First-principles data

crystal  symmetry  theory  remark  result
Mo2SeTe3  Cm  rVV10  -  formation enthalpy -0.27 eV atom⁻¹
Ag2CuAu3I8  C2  OFR2  doubtful: it includes the strain energy of another functional's geometry  enthalpy of mixing ΔH_mix from the I-4 end members AgCu2I4 and AgAu2I4 -0.876 meV per atom